First-principles data

interstitial C near the interface of SiO2 on the polar faces of 4H-SiC (model 3), 3.6 Å into the 4H-SiC from interface 2, the C face, (000-1), of 4H-SiC against SiO2, bonded to 1 C + 3 Si at charge +2, bonded to 1 C + 3 Si at charge -2 / r2SCAN (remark: one site in one model; the same calculation in HSE06 missed its lab check) / transition level above valence band of 4H-SiC (+2/+1): 0.47 eV / transition level above valence band of 4H-SiC (+1/0): 1.20 eV